First-principles data

Q: What does GFN1-xTB (tight binding) give for Sn5Si3 in P-4m2, tetragonal (remark: without LO-TO splitting)?
A: The maximum zone-center phonon frequency (no LO-TO splitting) is 392 cm⁻¹.

Q: What does LDA give for SnSeHBr in R3m, rhombohedral (remark: without LO-TO splitting)?
A: The maximum zone-center phonon frequency (no LO-TO splitting) is 700 cm⁻¹.

Q: What does LDA give for CaLiAs in P-6m2, hexagonal (remark: without LO-TO splitting)?
A: The maximum zone-center phonon frequency (no LO-TO splitting) is 475 cm⁻¹.

Q: What does SevenNet-l3i5+D3(BJ) (machine-learned potential) give for C8H20AsLiO4 in C2/c, monoclinic (at a pressure of 6 GPa) (remark: without LO-TO splitting)?
A: The maximum zone-center phonon frequency (no LO-TO splitting) is 3200 cm⁻¹.

Task: estimate the SevenNet-0 (machine-learned potential) result for Na3AuTe2 in I4132, cubic (remark: without LO-TO splitting).
Answer: maximum zone-center phonon frequency (no LO-TO splitting) 180 cm⁻¹

Task: estimate the PET-OMAD-S (machine-learned potential) result for Sn2Si2CGe3 in Cmm2 (remark: without LO-TO splitting).
Answer: maximum zone-center phonon frequency (no LO-TO splitting) 589 cm⁻¹

Task: estimate the EAM (force field) result for Ta3Co4Al in P4/mmm, tetragonal (remark: without LO-TO splitting).
Answer: maximum zone-center phonon frequency (no LO-TO splitting) 317 cm⁻¹

Q: What does PET-OMat-S (machine-learned potential) give for Cu2GeAs2 in I-42d, tetragonal (remark: without LO-TO splitting)?
A: The maximum zone-center phonon frequency (no LO-TO splitting) is 267 cm⁻¹.

Q: What does MACE-MPA-0 (machine-learned potential) give for ScBi3Ti2O9 in C2/m, monoclinic (remark: without LO-TO splitting)?
A: The maximum zone-center phonon frequency (no LO-TO splitting) is 613 cm⁻¹.

Task: estimate the r²SCAN+D3(BJ) result for C22H14N2 in P21/c, monoclinic (remark: without LO-TO splitting).
Answer: maximum zone-center phonon frequency (no LO-TO splitting) 3570 cm⁻¹

Q: What does GGA-PBEsol give for TlInSe2 (thallium indium selenide) in I4/mcm, tetragonal (using the TlInTe2 cell parameters) (remark: without LO-TO splitting)?
A: The maximum zone-center phonon frequency (no LO-TO splitting) is 212 cm⁻¹.

Q: What does PET-MAD-S 1.6 (machine-learned potential) give for Na2ScBiSe2S2 in P2/m, monoclinic (remark: without LO-TO splitting)?
A: The maximum zone-center phonon frequency (no LO-TO splitting) is 264 cm⁻¹.

Q: What does MACE-MPA-0 (machine-learned potential) give for Lu2PN2 in I4/mmm, tetragonal (remark: without LO-TO splitting)?
A: The maximum zone-center phonon frequency (no LO-TO splitting) is 531 cm⁻¹.

Q: What does MACE-MPA-0 (machine-learned potential) give for KLiIrCl6 in P312, trigonal (remark: without LO-TO splitting)?
A: The maximum zone-center phonon frequency (no LO-TO splitting) is 320 cm⁻¹.

Task: estimate the LDA result for TaCl3Br in C2/m, monoclinic (remark: without LO-TO splitting).
Answer: maximum zone-center phonon frequency (no LO-TO splitting) 376 cm⁻¹

Task: estimate the PET-OMat-S (machine-learned potential) result for Rh8Ga in I4/mmm, tetragonal (remark: without LO-TO splitting).
Answer: maximum zone-center phonon frequency (no LO-TO splitting) 209 cm⁻¹

Task: estimate the PET-OMat-S (machine-learned potential) result for Ta3RhCo4Ir4 in P2/m, monoclinic (remark: without LO-TO splitting).
Answer: maximum zone-center phonon frequency (no LO-TO splitting) 239 cm⁻¹

Q: What does SevenNet-l3i5 (machine-learned potential) give for TaNbPt in Fmmm (remark: doubtful: it relaxed to a cell whose proportions differ from the given one's by over 8%; without LO-TO splitting)?
A: The maximum zone-center phonon frequency (no LO-TO splitting) is 234 cm⁻¹.

Q: What does SevenNet-l3i5 (machine-learned potential) give for Pb2Hg2S3Te in R3m (remark: without LO-TO splitting)?
A: The maximum zone-center phonon frequency (no LO-TO splitting) is 233 cm⁻¹.

Task: estimate the SevenNet-0 (machine-learned potential) result for Tl2SnH5F in I4mm (remark: doubtful: it relaxed to a cell whose proportions differ from the given one's by over 8%; without LO-TO splitting).
Answer: maximum zone-center phonon frequency (no LO-TO splitting) 1686 cm⁻¹

Q: What does SevenNet-0 (machine-learned potential) give for NbIrCo2 in Amm2, orthorhombic (remark: without LO-TO splitting)?
A: The maximum zone-center phonon frequency (no LO-TO splitting) is 196 cm⁻¹.

Q: What does PET-OMat-S (machine-learned potential) give for Zr6ZnSb2 in P-62m (remark: without LO-TO splitting)?
A: The maximum zone-center phonon frequency (no LO-TO splitting) is 252 cm⁻¹.

Task: estimate the SG4 result for Sr2SH2 in P-3m1 (remark: without LO-TO splitting).
Answer: maximum zone-center phonon frequency (no LO-TO splitting) 857 cm⁻¹

Q: What does rVV10 give for C8H32N4O16P4 in I-4, tetragonal (at a pressure of 2 GPa) (remark: without LO-TO splitting)?
A: The maximum zone-center phonon frequency (no LO-TO splitting) is 3297 cm⁻¹.